Computed values

According to PBEsol, CsCuCoS2 in I-4m2 (+3% uniaxial deformation along [001]) has a density of states N(E) averaged over approximately EF ± 0.2 eV of 0.832 states/eV per atom, a spin polarisation of the electronic states near the Fermi level of -53.88 %, a largest on-site spin moment of 1.853 Bohr magnetons, an energy difference ΔE with respect to the unstrained lattice of 2.676 meV atom⁻¹ and a uniaxial stress (tension positive) of 1.564 GPa.